{"formula": "MgSe₂O₅ (magnesium diselenite)", "sg": "Pbcn, no. 60", "case": "neutral V_{O} defect (site 2 of 3), 32-atom cell", "xc": "PBE0", "calculated largest energy gap near the Fermi level [eV]": 3.619, "calculated gap between the highest occupied and lowest unoccupied levels [eV]": 3.619}
{"formula": "LiB₂C₄", "sg": "Cmmm, no. 65", "case": "neutral V_{Li} defect, 28-atom cell, from the pure elements", "xc": "PET-OMAD-S (machine-learned potential)", "energy of formation [eV]": 2.13}
{"formula": "AlBAs₂(112̄0) surface", "sg": "R3m, no. 160", "case": "7.4 Å film", "xc": "r2SCAN", "remark": "doubtful: it includes the strain energy of another functional's geometry", "surface energy per unit area [J m⁻²]": 0.66}
{"formula": "TaSiAs(100) surface", "sg": "P4/nmm, no. 129", "case": "5.2 Å film", "xc": "rVV10", "D(E) averaged from about 0.2 eV below to about 0.2 eV above E_F [states/eV per atom]": 0.809}
{"formula": "FeB (iron monoboride)", "sg": "Pnma, no. 62", "case": "(001) surface plane, 7.9 Å film", "xc": "PBEsol", "mean nearest-neighbour (NN) spacing [angstrom]": 1.905, "height difference between the highest and lowest nuclei in the film [angstrom]": 6.920, "closest atom–atom distance [angstrom]": 1.680}
{"formula": "ordered Hf₀.₅Ti₀.₅VO₄", "sg": "P1, no. 1", "xc": "AM05", "net magnetic moment μ [μB/atom]": 0.17}
{"formula": "Co₃NiFe₄", "sg": "Im3̄m, no. 229", "case": "neutral Fe_{Ni} defect, 32-atom cell", "xc": "PBE", "D(E) averaged from about 0.4 eV below to about 0.4 eV above E_F [states/eV per atom]": 0.818, "near-E_F spin polarization [%]": -59.81, "total spin moment m_s of the cell [μB]": 69.87, "max. atomic spin moment m_s [μB]": 2.790}
{"formula": "Sb2Se2Te", "sg": "R-3m", "xc": "WC", "calculated band gap [eV]": 0.32}